Computed values

wolframite-type NiMoO4 (P2/c) by HSE12s (remark: not the ground state) -> volume 10.5 Å³ per atom
Au2InAl3 (P-4m2) by r2SCAN -> phonon-limited resistivity at 300 K 7.0 μΩ cm